TiRh5Ga4 (P4/mmm) by OFR2 (remark: doubtful: it includes the strain energy of another functional's geometry) => ΔE_f -0.70 eV/atom
Zr2TaS5Te (Cm) by MACE-MPA-0 (machine-learned potential) (remark: doubtful: it includes the strain energy of another functional's geometry) => ΔE_f -1.23 eV/atom
BaZnO2 (Pna2_1) by GAM (remark: doubtful: it includes the strain energy of another functional's geometry) => ΔE_f -1.73 eV/atom
RbK2OsO4 (I-4m2) by rMS-RPBEl (remark: doubtful: it includes the strain energy of another functional's geometry) => ΔE_f -1.14 eV/atom
IrGe2 (Fm-3m) by DFT-LDA (remark: doubtful: it includes the strain energy of another functional's geometry) => ΔE_f -0.25 eV/atom
Hf3ZrFe4 (P4/mmm) by HSE06 hybrid DFT (remark: doubtful: it includes the strain energy of another functional's geometry) => ΔE_f 0.12 eV/atom
CoSbTe (P21/c) by MACE-MPA-0 (machine-learned potential) => ΔE_f -0.24 eV/atom
BiVO4 (Pbcn) by HSE06 hybrid DFT => ΔE_f -1.96 eV/atom
RaSr2F6 (I4/mmm) by PET-MAD-S 1.6+D3(BJ) (machine-learned potential) => ΔE_f -4.23 eV/atom
Ni4Cu2Ag2InSn3 (Imm2) by DFT (PBEsol) => ΔE_f -0.04 eV/atom
Ti3Co2IrRh3Al3 (Imm2) by r2SCAN meta-GGA => ΔE_f -0.88 eV/atom
NbNiSi (Pnma) by TM (remark: doubtful: it includes the strain energy of another functional's geometry) => ΔE_f -0.84 eV/atom
CuHg2GaTe4 (I-42m) by SevenNet-0 (machine-learned potential) => ΔE_f -0.24 eV/atom
BaSrAl2 (Cmcm) by HSE06 hybrid DFT (remark: doubtful: it includes the strain energy of another functional's geometry) => ΔE_f -0.25 eV/atom
La5In3 (I4/mcm) by HSE06 hybrid DFT (remark: doubtful: it includes the strain energy of another functional's geometry) => ΔE_f -0.54 eV/atom
BaLaSiGe (Cmc21) by r2SCAN meta-GGA => ΔE_f -0.73 eV/atom
AgBiSF2 (Cmcm) by r2SCAN meta-GGA => ΔE_f -1.46 eV/atom
Hf2Mo3Ge4 (P2_1/c) by vdW-DF2 (remark: doubtful: it includes the strain energy of another functional's geometry) => ΔE_f -0.05 eV/atom
hexagonal Ga2S3 by DFT-LDA (remark: doubtful: it includes the strain energy of another functional's geometry) => ΔE_f -0.74 eV/atom [experimental value: Ga2S3 (Cc): formation enthalpy -516.3 kJ/mol (298 K)]
Zr5TaIr2 (P-4m2) by BEEF-vdW => ΔE_f -0.42 eV/atom
Ti2PdGe2 (P4/mbm) by optB88-vdW (remark: doubtful: it includes the strain energy of another functional's geometry) => ΔE_f -0.50 eV/atom
MoNi2Si3 (R3m) by r2SCAN meta-GGA => ΔE_f -0.23 eV/atom
Mo2Ga2C (P6_3/mmc) by OFR2 (remark: doubtful: it includes the strain energy of another functional's geometry) => ΔE_f -0.18 eV/atom
V2IrRh5 (Amm2) by rev-vdW-DF2 (remark: doubtful: it includes the strain energy of another functional's geometry) => ΔE_f -0.42 eV/atom